DFT results

r2SCAN run on monoclinic HfO2 (P21/c), N on O's site next to Ta on Hf's site, in its lowest form at each charge (remark: the pair may not be bound; its two charges lie on unlike sites or axes; not checked against measurements) finished: ε(+3/0) − E_v = 0.62 eV, linear pressure coefficient of ε(+3/0) − E_VBM = -4 meV/GPa, d(E_C − E_T)/dp, +3/0 level = 9 meV/GPa
r2SCAN run on alpha-Al2O3 (R-3c), Te on O's site, net spin 0 μB at charge +6 and 1 μB at charge +5 (remark: it has rearranged away from the named sites; the same atoms are lower as another defect; an unsure charge correction; this method missed its lab check) finished: ε(+6/+5) − E_v = 0.57 eV, E_c − ε(+6/+5) = 6.58 eV
DD-r2SCAN run on 4H-SiC (No. 186), C-C pair (C_i–C_i), energetically preferred configuration in each charge state (remark: not checked against measurements) finished: ε(+2/+1) − E_v = 0.40 eV, linear pressure coefficient of ε(+2/+1) − E_VBM = 6 meV/GPa, d(E_C − E_T)/dp, +2/+1 level = -3 meV/GPa
HISS run on 2H-AlN, antisite Al on the N sublattice (AlN), spin-polarized, total moment 1 μB at charge state +3 and 0 μB at charge state +2, not the lowest-energy structure but a metastable one at charge state +2 (remark: one charge is never the lowest (negative U); this method missed its lab check) finished: ε(+3/+2) − E_v = 3.02 eV, E_c − ε(+3/+2) = 3.59 eV
DD-r2SCAN run on diamond cubic Si (Fd-3m), Zn on Si's site next to interstitial F, in its lowest form at each charge (remark: the spin is unsure) finished: ε(+1/0) − E_v = 0.03 eV, linear pressure coefficient of ε(+1/0) − E_VBM = -5 meV/GPa, d(E_C − E_T)/dp, +1/0 level = -12 meV/GPa